tetragonal Au$_{2}$GeMnSe$_{4}$ [I$\bar{4}$2m] by DFT (LDA) (remark: doubtful: it includes the strain energy of another functional's geometry) => E$_{form}$ 0.03 eV/atom
rhombohedral AlRh$_{3}$Y$_{2}$ [R$\bar{3}$m] by PET-OMat-S (machine-learned potential) => lowest zone-center optical phonon frequency (negative if imaginary) 69.72 1/cm
Sr2ZnCdO2Se2 [Cm], on the lattice of Sr2ZnCdO2Te2 by DFT-PBEsol (remark: without LO-TO splitting) => top zone-centre optical mode 456 1/cm
hexagonal CsO$_{2}$Sc [P6$_{3}$/mmc] by MACE-MPA-0 (machine-learned potential) => G$_{H}$ 49.55 GPa, isotropic Young's modulus in the Voigt–Reuss–Hill (VRH) scheme 126.0 GPa, elastic constant C$_{11}$ 202.4 GPa, elastic constant C$_{12}$ 66.80 GPa, elastic constant C$_{13}$ 35.61 GPa, elastic constant C$_{33}$ 159.6 GPa
rhombohedral Ge$_{3}$S$_{2}$Se$_{2}$Sn [R3m] by PET-OMat-S (machine-learned potential) => elastic constant C$_{44}$ 26.87 GPa, Poisson's ratio (Voigt–Reuss–Hill average) 0.262, longitudinal wave velocity of the polycrystalline aggregate 3.498 km/s, transverse wave speed c$_{T}$ in a polycrystalline solid 1.988 km/s, θ$_{D}$^el 229.2 K
hexagonal Al$_{3}$Nb [P6$_{3}$/mmc] by DFT-r2SCAN => E$_{form}$ -0.28 eV/atom; vs lab value: Al3Nb (I4/mmm): formation enthalpy -28.4 kcal/mol (298 K)
orthorhombic Al$_{6}$AsP$_{5}$ [C222], at a pressure of 2 GPa by DFT-r2SCAN => first-shell P bond distance (max.) 2.361 Å, ΔV/V -2.138 %
cubic AuF$_{6}$PdRb$_{2}$ [Fm$\bar{3}$m] by DFT-r2SCAN (remark: doubtful) => mean bond length between the Au site and its 6 nearest neighbours 2.290 Å